Computed values

PBE run on Co2FeAl (Fm-3m) finished: crystallographic density Dx = 7.20 g/cc, energy relative to the most stable decomposition products = -29 meV per atom, cohesive energy Ec = 4.95 eV per atom, D(EF) = 0.24 per eV per atom
r²SCAN+U run on ε-FeO(OH) (Pmn21) finished: crystallographic density Dx = 4.43 g/cc, energy relative to the most stable decomposition products = 6 meV per atom; vs measured: FeO(OH) (α (goethite), Pnma): density 4.269 g/cm³ (X-ray)